First-principles data

When the reaction in which HF in water splits the Si–N bond of SiF-NH at one vertex of a Si4(NH)6 cage mimicking silicon nitride (all other vertices bearing H) (associative alternative to the lowest reaction path identified, at 1 M etchant with 3 more explicit waters) is calculated with LC-ωPBE-D3(BJ)/SMD//B3LYP-D4 (remark: this method missed its lab check; ωB97M-V's Si-N barriers are far below those from measured etch rates), the Gibbs energy barrier at 25 °C (largest rise from the reactants or any minimum reached first) is 41.2 kJ/mol. We ran ωB97M-V/SMD//B3LYP-D4 on Si nitride Si-N scission by H3PO4 (Si(OH)3-NH2 cluster, aqueous phase) (1 M etchant, 4 more waters treated explicitly, associative channel) (remark: this method missed its lab check; ωB97M-V's Si-N barriers are far below those from measured etch rates) and found that its Gibbs energy barrier at 25 °C (largest rise from the reactants or any minimum reached first) is 21.3 kJ/mol and its log10 of the Eyring rate per bond in s⁻¹ (25 °C, 1 mol/L of etchant) is 9.1. We ran ωB97M-V/C-PCM//B3LYP-D4 on H3PO4-mediated Ge–O cleavage of Ge(OH)3-OSiH3 in water (cluster model for the oxide of SiGe) (1 M etchant, 3 more waters treated explicitly, associative channel) (remark: this method missed its lab check) and found that its Gibbs energy barrier at 25 °C (largest rise from the reactants or any minimum reached first) is 39.1 kJ/mol and its log10 of the Eyring rate per bond in s⁻¹ (25 °C, 1 mol/L of etchant) is 6.0. We ran PBE0-D3(BJ)/SMD//B3LYP-D4 on the reaction of the silicon oxynitride model cluster Si(OSiH3)2(NH2)-OSiH3 with HF in water to break the Si–O bond (1 M etchant, 3 more waters treated explicitly, associative channel) (remark: this method missed its lab check; probably overstates the barrier, as another protonated group would leave first) and found that its Gibbs energy barrier at 25 °C (largest rise from the reactants or any minimum reached first) is 41.7 kJ/mol and its log10 of the Eyring rate per bond in s⁻¹ (25 °C, 1 mol/L of etchant) is 5.5. We ran LC-ωPBE-D3(BJ)/SMD//B3LYP-D4 on the oxidation of the Ge–Si bond in Ge(OSiH3)3-SiH3 (a cluster model of SiGe beneath its native oxide) by HO2⁻ in aqueous solution (extra explicit H2O: 3, etchant: 1 mol/L, reaction type: multistep oxidation) (remark: this method missed its lab check; another path, with a much lower barrier, may be taken instead; ωB97M-V's barriers for Ge and SiGe are far above those from measured etch rates) and found that its Gibbs energy barrier at 25 °C (largest rise from the reactants or any minimum reached first) is 66.2 kJ/mol and its log10 of the Eyring rate per bond in s⁻¹ (25 °C, 1 mol/L of etchant) is 1.2. We ran LC-ωPBE-D3(BJ)/SMD//B3LYP-D4 on the aqueous-phase reaction of HF with the cyclic silicon nitride cluster Si(OH)2NH(SiH2NH) that breaks the Si–N bond of Si(OH)2-NH (associative alternative to the lowest reaction path identified, at 1 M etchant with 3 more explicit waters) (remark: this method missed its lab check; ωB97M-V's Si-N barriers are far below those from measured etch rates) and found that its Gibbs energy barrier at 25 °C (largest rise from the reactants or any minimum reached first) is 25.6 kJ/mol. When the aqueous Ta–O cleavage reaction between NH2OH (reacting at its O site) and TaO(OH)2-OTaO(OH)2 (a molecular model of Ta2O5) (3 additional explicit waters, etchant concentration 1 mol L⁻¹, via initial coordination of the entering ligand to the metal, not the lowest route located) is calculated with ωB97M-V/C-PCM//B3LYP-D4 (remark: this method missed its lab check; the metal has fewer neighbors than in many solids, so may react far more easily than its film; the metal may hold too few waters; ωB97M-V's barriers on metals are below measured ones; forms with a further bridge, which can be much lower, were left out), the Gibbs energy barrier at 25 °C (largest rise from the reactants or any minimum reached first) is 76.9 kJ/mol. We ran ωB97M-V/SMD//B3LYP-D4 on Si–O bond cleavage by aqueous F⁻ in the low-k organosilicate cluster model Si(CH3)(OH)2-OSi(OH)3 (1 M etchant, 3 more waters treated explicitly, associative channel) (remark: this method missed its lab check) and found that its Gibbs energy barrier at 25 °C (largest rise from the reactants or any minimum reached first) is 59.8 kJ/mol, its log10 of the Eyring rate per bond in s⁻¹ (25 °C, 1 mol/L of etchant) is 2.3 and its log10 of the second-order Eyring rate constant per bond in L mol⁻¹ s⁻¹ (25 °C, dilute limit) is 2.3. We ran PBE0-D3(BJ)/SMD//B3LYP-D4 on the aqueous cleavage of the Si-N bond of Si(NH2)3-NHSiH3 (a cluster model of silicon nitride) by two HF (3 further explicit waters, etchant at 1 mol/L, its parts already together, associative path) (remark: this method missed its lab check; probably overstates the barrier, as another protonated group would leave first; ωB97M-V's Si-N barriers are far below those from measured etch rates) and found that its Gibbs energy barrier at 25 °C (largest rise from the reactants or any minimum reached first) is 46.2 kJ/mol and its log10 of the Eyring rate per bond in s⁻¹ (25 °C, 1 mol/L of preassociated etchant) is 4.7. When Si–O bond scission in aqueous SiF3-OSi(OH)3, a molecular model of SiO2, by H2O with the aid of H2SO4 (reactants plus 3 explicit H2O, preformed etchant complex conc. 1 M, associative mechanism) is calculated with r2SCAN-D4/SMD//B3LYP-D4 (remark: this method missed its lab check), the Gibbs energy barrier at 25 °C (largest rise from the reactants or any minimum reached first) is 44.7 kJ/mol and the log10 of the Eyring rate per bond in s⁻¹ (25 °C, 1 mol/L of preassociated etchant) is 5.0. When the aqueous cleavage of the Ga-O bond of Ga(OH)2(H2O)-OGa(OH)2(H2O) (a cluster model of Ga2O3) by NH3 (3 further explicit waters, etchant at 1 mol/L, a path on which the metal first binds the new group) is calculated with r2SCAN-D4/SMD//B3LYP-D4 (remark: this method missed its lab check; the metal has fewer neighbors than in many solids, so may react far more easily than its film; the metal may hold too few waters; ωB97M-V's barriers on metals are below measured ones; forms with a further bridge, which can be much lower, were left out), the Gibbs energy barrier at 25 °C (largest rise from the reactants or any minimum reached first) is 39.8 kJ/mol and the log10 of the Eyring rate per bond in s⁻¹ (25 °C, 1 mol/L of etchant) is 5.8. We ran r2SCAN-D4/SMD//B3LYP-D4 on the aqueous cleavage of the Al-O bond of Al(OH)2(H2O)-OSi(OH)3 (a cluster model of a silicate of Al) by H2PO4⁻ (3 further explicit waters, etchant at 1 mol/L, a path on which the metal first binds the new group) (remark: this method missed its lab check; the metal has fewer neighbors than in many solids, so may react far more easily than its film; the metal may hold too few waters; ωB97M-V's barriers on metals are below measured ones; forms with a further bridge, which can be much lower, were left out) and found that its Gibbs energy barrier at 25 °C (largest rise from the reactants or any minimum reached first) is 44.0 kJ/mol and its log10 of the Eyring rate per bond in s⁻¹ (25 °C, 1 mol/L of etchant) is 5.1.